Calculated properties

- N2 adsorbed on Mo(110) precovered with 8.9 Cl per nm², 1.12 nm² cell: r²SCAN+rVV10//rev-vdW-DF2 (remark: the same calculation in rev-vdW-DF2 missed its lab check on clean surfaces) adsorption energy (negative if bound) -0.13 eV
- Cu(iPr-amd) adsorbed on Al-terminated θ-CuAl2(001) precovered with 1.1 iPr-amd per nm², 1.83 nm² cell, iPr-amd: N,N'-diisopropylacetamidinate: RPBE//rev-vdW-DF2 (remark: the same calculation in rev-vdW-DF2 missed its lab check on clean surfaces) adsorption energy (negative if bound) -2.18 eV, change in adsorption energy from the clean surface (positive if weaker) 0.69 eV
- AlEt3 adsorbed on fluorinated bixbyite In2O3(111), with 3.4 bridging F per nm², 0.56 intact molecules per nm²: HSE06-D3//r²SCAN+rVV10 (remark: not checked against measurements; counts from the monomer, though the vapour can be largely dimers; at best metastable, as a reacted form is lower in r2SCAN+rVV10) adsorption energy (negative if bound) -2.33 eV
- Rh(acac)(CO)2 adsorbed on Rh(211) precovered with 7.9 O per nm², 1.78 nm² cell, acac: acetylacetonate: RPBE//rev-vdW-DF2 (remark: the same calculation in rev-vdW-DF2 missed its lab check on clean surfaces; the surface itself rearranges) adsorption energy (negative if bound) 0.32 eV
- Ni(iPr-dad)2 adsorbed on Al/Ni-terminated NiAl(110) precovered with 21.9 Ni per nm², 1.64 nm² cell, iPr-dad: 1,4-diisopropyl-1,4-diazabutadiene: RPBE//rev-vdW-DF2 (remark: the same calculation in rev-vdW-DF2 missed its lab check on clean surfaces) adsorption energy (negative if bound) 0.78 eV
- Al(C2H5)3 on the Al/Ir-terminated IrAl(110) surface at an initial Ir adatom coverage of 15.6 nm⁻², surface cell area 1.02 nm²: RPBE//rev-vdW-DF2 (remark: the same calculation in rev-vdW-DF2 missed its lab check on clean surfaces; a bond is so stretched that an adsorbate may be little more than its pieces; an adsorbed state may be short-lived; it may split as it lands) adsorption energy (negative if bound) -1.42 eV
- Ni(dmap)2 adsorbed on Ni/Si-terminated NiSi(111) precovered with 3.9 I per nm², 1.54 nm² cell, dmap: 1-dimethylamino-2-propoxide: rev-vdW-DF2 (remark: this method missed its lab check on clean surfaces) adsorption energy (negative if bound) -3.87 eV
- HNMe2 adsorbed on chlorinated α-Al2O3(0001), with 5.1 terminal Cl and 5.1 bridging OH per nm², 0.73 intact molecules per nm²: rev-vdW-DF2//r²SCAN+rVV10 (remark: not checked against measurements; distant slab atoms move, so it may depend on the cell's size; at best metastable, as a reacted form is lower in r2SCAN+rVV10) adsorption energy (negative if bound) -0.98 eV
- Cl adatom on Al/Co-terminated CoAl(110) at an initial Co adatom coverage of 17.6 nm⁻², surface cell area 0.91 nm²: RPBE//rev-vdW-DF2 (remark: the same calculation in rev-vdW-DF2 missed its lab check on clean surfaces; may include the slab's own magnetism) adsorption energy (negative if bound) -3.39 eV, change in adsorption energy from the clean surface (positive if weaker) -0.15 eV
- PH3 adsorbed on single-layer MoSe2 without a substrate, 0.66 intact molecules per nm²: HSE06-D3//r²SCAN+rVV10 (remark: not checked against measurements) adsorption energy (negative if bound) -0.30 eV
- Mo(C6H6)2 adsorbate on Mo5Si3(110), Si-terminated: rev-vdW-DF2 (remark: this method missed its lab check) adsorption energy (negative if bound) -1.07 eV, formation energy (against Mo(s), CH4(g) and H2(g)) 13.13 eV
- ZnEt2 adsorbed on zinc-blende ZnS(110), with one H2S for each top Zn, a third of them split into SH and H, 0.82 intact molecules per nm²: r²SCAN+rVV10 (remark: not checked against measurements) adsorption energy (negative if bound) -0.74 eV
- Si2Cl6 adsorbed on Si-terminated PtSi(011) (axes b < a < c) precovered with 3.8 CH2CHCH2 per nm², 1.58 nm² cell: optB88-vdW//rev-vdW-DF2 (remark: the same calculation in rev-vdW-DF2 missed its lab check on clean surfaces) adsorption energy (negative if bound) -0.86 eV, change in adsorption energy from the clean surface (positive if weaker) -0.19 eV
- SiH3Cl on the Si-terminated (110) surface of Mo3Si precovered with 17.0 O/nm², surface cell area 1.35 nm²: RPBE//rev-vdW-DF2 (remark: the same calculation in rev-vdW-DF2 missed its lab check on clean surfaces; the surface itself rearranges; the layer rearranges into a lower form than its reference; it may split as it lands; the search may have missed a lower arrangement of the layer; may include a further rebuilding of the surface) adsorption energy (negative if bound) 0.14 eV
- H2O adsorbed on Ir(111) with an Cl precoverage of 7.8 nm⁻², surface cell area 1.03 nm²: RPBE//rev-vdW-DF2 (remark: the same calculation in rev-vdW-DF2 missed its lab check on clean surfaces; the layer rearranges into a higher form than its reference, and a lower one may exist; the search may have missed a lower arrangement of the layer) adsorption energy (negative if bound) -0.20 eV, change in adsorption energy from the clean surface (positive if weaker) -0.12 eV
- SiH2I2/r-TiO2(110) (clean), 0.87 intact molecules per nm²: rev-vdW-DF2//r²SCAN+rVV10 (remark: not checked against measurements; depends on the slab's thickness; at best metastable, as a reacted form is lower in r2SCAN+rVV10) adsorption energy (negative if bound) -0.76 eV
- W(NtBu)2(NMe2)2 adsorbed on bare Ta(110), 0.81 intact molecules per nm²: vdW-DF2 (remark: the same calculation in r2SCAN+rVV10 missed its lab check; at best metastable, as a reacted form is lower in r2SCAN+rVV10) adsorption energy (negative if bound) -2.50 eV
- C2H6 adsorbed on fluorinated bixbyite Y2O3(111), with 3.1 bridging F per nm², coverage 0.52 per nm², intact: rev-vdW-DF2//r²SCAN+rVV10 (remark: not checked against measurements) adsorption energy (negative if bound) -0.37 eV
- H2 on NH/Ru(0001) at a precoverage of 9.8 NH/nm², surface cell area 1.02 nm²: r²SCAN+rVV10//rev-vdW-DF2 (remark: the same calculation in rev-vdW-DF2 missed its lab check on clean surfaces) adsorption energy (negative if bound) -0.12 eV
- Ti(CH3)Cl3/C54-TiSi2(111) (Si termination, Ti precoverage 17.6 nm⁻²), surface cell area 1.36 nm²: rev-vdW-DF2 (remark: this method missed its lab check on clean surfaces; the program warned about an electronic state; it may split as it lands) adsorption energy (negative if bound) -5.53 eV
- SiH2Cl2 adsorbed on Si-terminated NbSi2(10-12) precovered with 13.7 Si per nm², 1.53 nm² cell: rev-vdW-DF2 (remark: this method missed its lab check on clean surfaces; the layer has a lower arrangement that the search missed) adsorption energy (negative if bound) -0.44 eV
- clean In0.5Ga0.5As(110) with adsorbed SiH3(NiPr2), 0.69 intact molecules per nm²: RPBE-D3//r²SCAN+rVV10 (remark: the same calculation in r2SCAN+rVV10 missed its lab check; the alloy is an ordered stand-in) adsorption energy (negative if bound) -0.67 eV
- AlCl on Al/Rh-terminated RhAl(110) with 8.9 preadsorbed O atoms/nm², surface cell area 1.01 nm²: optB88-vdW//rev-vdW-DF2 (remark: the same calculation in rev-vdW-DF2 missed its lab check on clean surfaces; the surface itself rearranges; the layer rearranges into a higher form than its reference, and a lower one may exist; may include a further rebuilding of the surface) adsorption energy (negative if bound) -4.43 eV, change in adsorption energy from the clean surface (positive if weaker) -1.46 eV
- SiHCl3 adsorbed on bare GaAs(110), coverage 0.74 per nm², intact: rev-vdW-DF2//r²SCAN+rVV10 (remark: the same calculation in r2SCAN+rVV10 missed its lab check; at best metastable, as a reacted form is lower in r2SCAN+rVV10) adsorption energy (negative if bound) -0.40 eV